First-principles data

According to DFT-HSE06, cubic Na6TaNbSe8 [F-43m, #216] has a ΔHf of -1.1 eV per atom.

At the r²SCAN+rVV10 level, monoclinic YIn3Cl6 [P21/c, #14] shows a ΔHf of -1.7 eV per atom.

At the r²SCAN+rVV10 level, cubic TlCoCl3 [Pm-3m, #221] shows a ΔHf of -1.1 eV per atom.

When BN (phase not stated) is measured, the formation enthalpy is -252.3 kJ/mol (298 K). According to r²SCAN+rVV10, hexagonal BN [P63mc, #186] has a ΔHf of -1.4 eV per atom.

At the DFT-PBE level, Cs5Nb2S4Br9 [Immm] shows a ΔHf of -1.4 eV per atom.

At the DFT-r2SCAN level, tetragonal Sr8NiSn [I4/mmm, #139] (non-spin-polarized) shows a ΔHf of 0.0 eV per atom.

According to DFT-r2SCAN, monoclinic Ba5MoSi2O12 [C2, #5] has a ΔHf of -3.0 eV per atom.

At the r²SCAN+rVV10 level, monoclinic ThCl2F2 [P2/c, #13] shows a ΔHf of -3.5 eV per atom.